Calculated properties

Compound, Symmetry, Case, Method, Remark, Result
clean TiN(100) surface, -, "tetrakis(dimethylamido)zirconium adsorbed on a full inhibitor layer of acetic acid (bound by AcOH → C2H3O2* + ½ H2; 5.6 per nm²), less one molecule per cell,, 1.78 nm² cell, gas at 10 Pa", transition-state theory on r²SCAN+rVV10, not checked against measurements; its electronic state is in doubt; with estimated vibrations, "log10(equilibrium coverage) of the molecularly adsorbed species at 250 °C, as a fraction of sites and with reactions neglected -4.1"
CHC* → C2* + H* on Pt(111), -, -, harmonic transition-state theory on r²SCAN+rVV10//rev-vdW-DF2, the same calculation in rev-vdW-DF2 missed its lab check on barriers, "log10 k_fwd (s⁻¹) at 200 °C -1.4; log10 k_fwd (s⁻¹) at 300 °C 1.2; log10 k_fwd (s⁻¹) at 400 °C 3.0; common logarithm of the rate constant of the back reaction in s⁻¹ per site, at 300 °C and unit coverages 6.3"
hydroxylated (101) face of α-cristobalite SiO2 with 4.9 OH nm⁻² present as single silanols, -, "band of the twist of CH2 bonded to C and Si (mixed with the rock of CH3 bonded to C; the lower in wavenumber of 2 such; one mode per cell) at the reacting site after the step O-H* + Si(nPr)Cl3 → O-Si(nPr)Cl2* + HCl, 1.6 nm² cell", r²SCAN+rVV10, the product may have lower forms, contribution of the assigned motion to the band 49 %
gaseous HfCl3(NMe3), -, name: trichloro(trimethylamine)hafnium, ωB97M-V//ωB97X-D3(BJ), not checked against measurements, IE_ad 5.36 eV
amorphous In-Ga-Zn-O (In:Ga:Zn = 1:3:2), -, "Ga atom (neighbours O at 1.81, 1.83, 1.89 and 1.91 Å; nearest metal In at 3.03 Å), defect-free, quenched sample 4", DFT (r2SCAN), not checked against measurements; a learned potential made the glass, initial-state Ga 1s core-level binding energy shift relative to the Ga average in the defect-free film -0.01 eV
Mo, Im-3m, "Pt–vacancy pair moving on the Mo sublattice, path: the lowest for long-range travel", DFT (r2SCAN), -, diffusion barrier 1.49 eV
amorphous Pt2Si, -, "melt-quenched, atoms at rest", LDA + Kubo-Greenwood on PBEsol geometries, "the same calculation in r2SCAN missed its lab check on glasses; even the perfect host changes shape in PBEsol, so it may not keep this structure; a learned potential made the glass", residual electrical resistivity 158 μΩ·cm
"hydroxylated m-ZrO2(-111), bridging OH coverage 4.5 nm⁻²", -, "reaction O-H* + MoO2Cl2 → O-MoO2Cl* + HCl at a full inhibitor layer of acetic acid (bound by AcOH + OH* → C2H3O2* + H2O; 4.5 per nm²), less one molecule per cell,, 1.33 nm² cell, gas at 10 Pa", transition-state theory on HSE06-D3(BJ)//r²SCAN+rVV10, not checked against measurements; with estimated vibrations, "log10 of the net rate per site in s⁻¹ at 250 °C, for this reaction in the absence of competing ones 1.4; log10 of the net rate per site in s⁻¹ at 400 °C, for this reaction in the absence of competing ones 3.8; log10 of the net rate per site in s⁻¹ at 550 °C, for this reaction in the absence of competing ones 3.8"
substitutional I atom in the top layer of Nb(110), -, I relaxes off the site, rev-vdW-DF2, -, I height above the topmost atoms of the clean surface 1.73 Å; I displacement from the ideal lattice site 1.98 Å; d_min(I–Nb) 2.89 Å; QTAIM charge of I -0.58 e; maximum atomic displacement d_max in the host 0.13 Å
F⁻-induced Si–Si bond scission in the silicon model cluster Si(SiH3)2(OH)–SiH3 in water, -, "no further explicit waters, etchant at 1 mol/L, associative path", r²SCAN-D4/SMD//B3LYP-D4, "this method missed its lab check; with so few waters the separated reactants lie too high, so the etchant seems too reactive", "reactant-complex free energy at 25 °C, referenced to the free reactants -50.3 kJ mol⁻¹; first transition-state free energy referenced to the reactants at infinite separation (silicon–fluorine bond formation, 25 °C) -20.9 kJ mol⁻¹; free energy of intermediate 1 (adduct) at 25 °C with respect to the separated reactants -51.9 kJ mol⁻¹; Gibbs free energy of TS2 (Si–Si bond cleavage) relative to the separated reactants at 25 °C -21.0 kJ mol⁻¹; ΔG of the second intermediate vs. separated reactants (bond broken, new group bound to the center, 25 °C) -34.7 kJ mol⁻¹; Gibbs free energy of TS3 (H transfer) relative to the separated reactants at 25 °C -41.0 kJ mol⁻¹"
unimolecular decomposition ICl3⁻ → Cl + ICl2⁻ in vacuum, -, -, ωB97M-V//ωB97X-D3(BJ), not checked against measurements, D(0 K) 0.85 eV
bilayer of PtSSe (S-Pt-Se from the bottom) on H-MoTe2 sliding from AbA BcA to AbA CaB stacking, -, "sites lettered from the bottom, anions in capitals, strained to a common lattice", DFT (LDA), not checked against measurements, "lattice constant a 3.526 Å; shift in the vacuum electrostatic potential step, Δ(V_above − V_below) 261.5 mV; switchable out-of-plane polarization P_2D (half the absolute change in dipole per area) 1.158 pC/m; sliding barrier (out of AbA BcA stacking) 55.63 meV per unit cell; sliding barrier per area (out of AbA BcA stacking) 5.166 meV/Å²; barrier to in-plane interlayer translation out of AbA CaB stacking 19.76 meV per unit cell"